We ran HSE on diamond (carbon) and found that its calculated minimum vertical band gap is 6.996 eV. Measurements on it find a smallest direct gap of 7.3 eV (diamond).
We ran B1WC on NbVO5 (P4/nmm) (pressure: 3 GPa) and found that its calculated E_gap is 3.1 eV.
We ran HSE on RbY2TlS4 (P-6m2) and found that its cell volume per atom is 27 Å³/atom.
We ran GGA-PBEsol on LiPbAs (P4/nmm) and found that its ρ_calc is 7.466 g/cm^3, its ⟨dNN⟩ is 2.753 Å, its cell length a is 4.411 Å, its unit-cell edge length c is 6.608 Å and its average distance from the As site to its 9 nearest neighbors is 2.932 Å.
We ran rigid-ion Morse (force field) on BaSr3O4 (Pm-3m) (remark: without LO-TO splitting) and found that its highest optical phonon frequency at Γ is 443 cm-1.
When PdAu3Zn4 (P4/mmm) is calculated with r2SCAN+D3(BJ)-ATM+SOC, the near-Fermi-level density of states (DOS, window half-width ≈ 0.2 eV) is 0.262 states/eV per atom.
We ran HSE on CaAl2SeTe3 (P1) (remark: doubtful: the cells may differ in a second way, such as a distortion that only some of them made, so their differences needn't come from the stated change) and found that its calculated E_gap is 3.3 eV.
When TiSiTa2C4 (P2/m) is calculated with HSE, the calculated E_gap is 0.0 eV.
We ran mBJ on Li2PbGeSe4 (I-42m) and found that its orientationally averaged effective hole mass (harmonic average) is 0.672 mₑ.
We ran r²SCAN on CuAgZnGeS4 (I-4) (sheared by +1.12% between the [110] and [001] axes) and found that its lowest optical-branch frequency at the BZ center (negative for an imaginary mode) is 57.80 cm-1.
We ran r²SCAN on SrCd5Se6 (C2/m) (remark: doubtful) and found that its orientationally averaged effective hole mass (harmonic average) is 0.473 mₑ.
When OsSi4As4 (P1) is calculated with r²SCAN, the calculated E_gap is 1.5 eV.
We ran r²SCAN on Pt2CuAl (Pmmm) and found that its K0 is 217 GPa.
We ran r²SCAN on Ba2LaTaS6 (R-3) (remark: without LO-TO splitting) and found that its highest optical phonon frequency at Γ is 423 cm-1.
We ran GGA-PBEsol on NbWRuC3 (Amm2) and found that its longitudinal acoustic velocity (polycrystalline average) is 7.665 km s⁻¹, its polycrystalline shear wave velocity is 4.466 km s⁻¹ and its Debye temperature ΘD from the average sound velocity is 677.5 K.
We ran HSE on SrCuPF (P4/nmm) and found that its calculated E_gap is 0.0 eV.
We ran GGA-PBEsol on Hg4SSe3 (P-4m2) and found that its lowest optical-branch frequency at the BZ center (negative for an imaginary mode) is 17.80 cm-1.
We ran GGA-PBEsol on Be2Zn3SSe4 (R3m) and found that its ΔHf is -0.7 eV atom⁻¹.
We ran optPBE-vdW on GaCl2I (C2/m) (pressure: 4.5 GPa) and found that its cell volume per atom is 27 Å³/atom.
When Ga2PSb (I-42d) is calculated with r2SCAN+rVV10 (remark: doubtful: it includes the strain energy of another functional's geometry), the ΔHf is -0.3 eV atom⁻¹.
When CaAuAs (P6_3mc) is calculated with PET-OMAD-S (machine-learned potential), the c44 is 24.87 GPa, the Hill-averaged Poisson ratio is 0.266, the longitudinal acoustic velocity (polycrystalline average) is 3.541 km s⁻¹, the polycrystalline shear wave velocity is 1.998 km s⁻¹ and the Debye temperature ΘD from the average sound velocity is 237.0 K.
When AuGaTe2 (P1) is calculated with HSE06+D3(BJ), the ΔHf is -0.2 eV atom⁻¹.
When BeCdO2 (I-42d) (pressure: 6 GPa) is calculated with GW (G0W0 from r2SCAN), the calculated minimum vertical band gap is 3.319 eV.
When cubic CaZrF6 (Fm-3m) is calculated with HSE, the cell volume per atom is 20 Å³/atom.